Computed values

1. Al₂InSc₃N₆ (Cm), (001) in-plane biaxial strain of -0.75%: DFT (LDA) conduction-band effective mass 0.48 m₀
2. Ti₂SrBaO₆ (Cm), (001) plane strained biaxially by +3%, remaining dimensions unchanged: DFT-PBE conduction-band effective mass 1.28 m₀
3. BiNbLi₂O₆ (R-3): SCAN conduction-band effective mass 0.66 m₀
4. Cs3NbO8 (I-42m): SCAN conduction-band effective mass 2.05 m₀
5. GeSi₄C₅ (R3m), (0001) in-plane biaxial strain of +3%: GFN1-xTB (tight binding) conduction-band effective mass 0.50 m₀
6. Ga3AlIn2N6 (P31m), +3% uniaxial strain along [1-100], other dimensions held: mBJ conduction-band effective mass 0.21 m₀
7. Sn2GeSiO8 (Pmmm), +4.5% shear strain between [010] and [100]: DFT-PBEsol conduction-band effective mass 0.22 m₀
8. Zr₂N₂S (P6₃/mmc), uniaxial [1-100] strain of +3%: DFT-r2SCAN conduction-band effective mass 0.44 m₀
9. AlH₃ (R-3c): DFT-PBE conduction-band effective mass 0.30 m₀
10. CdPbSSe (P3m1), uniaxial [11-20] strain of -0.5%: DFT-PBEsol (remark: doubtful) conduction-band effective mass 0.27 m₀
11. α-quartz SiO₂ (P3₁21), (0001) in-plane biaxial strain of -2.4%: DFT-r2SCAN conduction-band effective mass 0.49 m₀ [expt.: SiO2 (amorphous): electron mass = 0.5 m_e (film, tunnelling effective mass, thermally grown thin oxide, Fowler-Nordheim tunnelling)]
12. In2AlGaO6 (Cm), -0.75% biaxial strain in the (001) plane: DFT-PBEsol conduction-band effective mass 0.25 m₀